crystal & space group & method & incompressibility [GPa] & experimental value \\
\hline
In$_{6}$Te$_{5}$S & Cm, #8 & PET-OMAD-S+D3(BJ) (machine-learned potential) & 29 & - \\
YZrZn$_{2}$ & Fm$\bar{3}$m, #225 & SevenNet-l3i5 (machine-learned potential) & 80 & - \\
CdHgSTe & R3m, #160 & MACE-MPA-0 (machine-learned potential) & 39 & - \\
BaCaAs$_{2}$ & P$\bar{6}$m2, #187 & DFT-PBEsol & 43 & - \\
aluminium sulfide & Imm2, #44 & PET-OMAD-S (machine-learned potential) & 31 & - \\
Sc$_{2}$Ni$_{3}$Pt & R$\bar{3}$m, #166 & SevenNet-l3i5 (machine-learned potential) & 152 & - \\
Te & P3121 & DFT-r2SCAN & 16 & bulk modulus = 23 GPa (298 K, isothermal) \\
SrPbHf$_{2}$O$_{6}$ & Imm2, #44 & SevenNet-0+D3(BJ) (machine-learned potential) & 167 & - \\
Ti$_{4}$AuAsO$_{2}$ & P$\bar{6}$m2, #187 & DFT-PBEsol & 182 & - \\
KLiCdO$_{2}$ & P3m1, #156 & DFT-PBEsol & 64 & - \\
Li$_{2}$SnSSe$_{2}$ & Imm2, #44 & DFT-PBEsol & 31 & - \\
Ga4PAs2Sb & P-4m2 & PET-OMat-S (machine-learned potential) & 58 & - \\
PbAg2Se2 & P-3m1 & DFT-PBEsol & 62 & - \\
Au$_{2}$GeTe$_{3}$ & Imm2, #44 & PET-OMat-S (machine-learned potential) & 47 & - \\
ZnPSe$_{3}$ & R$\bar{3}$, #148 & rVV10 & 32 & - \\
SnMo3Se8 & R-3 & MACE-MPA-0 (machine-learned potential) & 82 & - \\
MgScPtZn & F-43m & DFT (LDA) & 117 & - \\
Al$_{5}$As$_{2}$Sb$_{3}$ & Imm2, #44 & PET-OMAD-S (machine-learned potential) & 57 & - \\
RbPtF6 & R-3m & DFT-PBEsol & 16 & - \\
PbSi2Ge & Cm & DFT-PBEsol & 59 & - \\
ScIn$_{2}$AlN$_{4}$ & R$\bar{3}$m, #166 & DFT-PBEsol & 204 & - \\
Sr$_{2}$SeI$_{2}$ & P$\bar{3}$m1, #164 & DFT (LDA) & 21 & - \\
HfPt$_{2}$Ag & P4/mmm, #123 & DFT-PBEsol & 201 & - \\
Ag$_{2}$CuAl$_{4}$ & P4/mmm, #123 & DFT-PBEsol & 102 & - \\
ZrNiCuIn & F$\bar{4}$3m, #216 & PET-OMat-S (machine-learned potential) & 126 & - \\
BaCaGa & I4mm & PET-OMAD-S (machine-learned potential) & 20 & - \\
Y$_{3}$LiCu$_{2}$ & P4/mmm, #123 & PET-MAD-S 1.6 (machine-learned potential) & 48 & - \\
ZrTi2VN4 & R3m & DFT-PBEsol & 295 & - \\
AsSBr & P6$_{3}$mc, #186 & rev-vdW-DF2 & 28 & - \\
Ta$_{3}$Ru & P4/mmm, #123 & PET-OMAD-S (machine-learned potential) & 216 & - \\
NaAg$_{2}$BiBr$_{6}$ & R3, #146 & PET-OMat-S (machine-learned potential) & 23 & - \\
InGa$_{4}$AlP$_{6}$ & P3m1, #156 & HISS & 92 & - \\